{"compound": "In3GaAl2As6", "space_group": "No. 156", "method": "r2SCAN meta-GGA", "V/N [Å3/atom]": 25.6}
{"compound": "LiCo2GaSe4", "space_group": "No. 121", "method": "HSE06 hybrid DFT", "ΔE_f [eV per atom]": -0.92}
{"compound": "K2CdCl4", "space_group": "No. 12", "method": "HSE06 hybrid DFT", "calculated E_g [eV]": 4.96}
{"compound": "zinc-blende ZnS", "space_group": "F-43m", "method": "B1WC", "calculated E_g [eV]": 3.18, "expt.": "band gap = 3.7 eV (sphalerite, 0 K)"}
{"compound": "Co3Ge", "space_group": "No. 221", "method": "DFT (PBEsol)", "density of states within about 0.4 eV of the Fermi energy [states/eV per atom]": 1.589, "spin polarisation in the vicinity of the Fermi level [%]": -36.62, "highest zone-center phonon frequency of the computed cell [1/cm]": 310.8, "largest on-site spin moment [Bohr magnetons]": 0.526}
{"compound": "CsYSSe", "space_group": "R3m", "system": "on the lattice of CsScSSe", "method": "DD-RSH-CAM", "calculated E_g [eV]": 2.94}
{"compound": "Sc2AlN3", "space_group": "No. 71", "method": "DFT (PBEsol)", "a-axis lattice constant [angstrom]": 3.061, "lattice parameter b [angstrom]": 4.419, "c lattice constant [angstrom]": 9.157, "density ρ [g/cm^3]": 4.261, "⟨d_NN⟩ [angstrom]": 2.126}
{"compound": "Pt3Cu5", "space_group": "No. 166", "method": "HSE06 hybrid DFT", "V/N [Å3/atom]": 13.4}
{"compound": "NbOCl2Br", "space_group": "No. 12", "method": "DD-r2SCANH", "calculated E_g [eV]": 3.94}
{"compound": "In2CoNiSb2", "space_group": "No. 160", "system": "-1% biaxial strain in the (10-10) plane", "method": "r2SCAN meta-GGA", "V/N [Å3/atom]": 19.4}
{"compound": "AsTe3", "space_group": "No. 123", "method": "N12-SX", "calculated E_g [eV]": 0.00}
{"compound": "Sr3Ca3SnS8", "space_group": "R-3m", "system": "-1.5% uniaxial strain along [11-20]", "method": "DFT (PBEsol)", "V/N [Å3/atom]": 25.4}
{"compound": "LaHfC", "space_group": "No. 59", "method": "DFT (PBEsol)", "ΔE_f [eV per atom]": -0.43}
{"compound": "zinc germanium nitride", "space_group": "No. 166", "method": "DFT (PBEsol)", "ΔE_f [eV per atom]": 0.09}
{"compound": "NaAuC2", "space_group": "No. 187", "method": "r2SCAN meta-GGA", "average high-frequency dielectric constant": 3.939, "direction-averaged n(0)": 1.985, "n_e − n_o": 0.876}
{"compound": "Ti3GeO8", "space_group": "Pmmm", "method": "r2SCAN meta-GGA", "density ρ [g/cm^3]": 4.692, "⟨d_NN⟩ [angstrom]": 1.927, "a-axis lattice constant [angstrom]": 2.924, "lattice parameter b [angstrom]": 6.444, "c lattice constant [angstrom]": 6.464, "average Ti-site bond length (6 nearest neighbors) [angstrom]": 1.951}
{"compound": "Sc3GeSe2", "space_group": "No. 71", "system": "+1.5% uniaxial strain along [100]", "method": "HSE12", "density of states within about 0.2 eV of the Fermi energy [states/eV per atom]": 0.236, "elastic strain energy [meV per atom]": 1.809, "uniaxial tensile stress (negative in compression) [GPa]": 1.917}
{"compound": "Nb2AlN", "space_group": "No. 194", "method": "DFT (PBEsol)", "stiffness matrix element C33 [GPa]": 352.9, "stiffness matrix element C44 [GPa]": 156.5, "ν_H": 0.259, "polycrystalline longitudinal sound velocity [km s⁻¹]": 7.292, "aggregate shear-wave velocity V_S [km s⁻¹]": 4.158, "Debye temperature Θ_D from the average sound velocity [K]": 574.4}
{"compound": "SnPb3F4Br4", "space_group": "No. 8", "method": "SOGGA", "remark": "doubtful: it includes the strain energy of another functional's geometry", "alloy formation enthalpy from the P21/m parent compounds SnFBr and PbFBr [meV per atom]": -1.690}
{"compound": "RbLuTe2", "space_group": "No. 166", "method": "r2SCAN meta-GGA", "density ρ [g/cm^3]": 5.901, "⟨d_NN⟩ [angstrom]": 3.203, "a-axis lattice constant [angstrom]": 4.443, "c lattice constant [angstrom]": 25.46, "average Rb-site bond length (6 nearest neighbors) [angstrom]": 3.637}
{"compound": "ZrTa2TiSi2", "space_group": "Cm", "method": "r2SCAN meta-GGA", "V/N [Å3/atom]": 16.6}
{"compound": "CaMg2Cu3", "space_group": "No. 123", "method": "r2SCAN+SOC", "V/N [Å3/atom]": 17.4}
{"compound": "SrPbTi2O6", "space_group": "Pmm2", "method": "optB88-vdW", "calculated smallest valence-to-conduction band gap at the same k-point [eV]": 2.373}
{"compound": "Cd3HgS2Se2", "space_group": "No. 25", "method": "HSEsol+SOC", "calculated E_g [eV]": 1.12}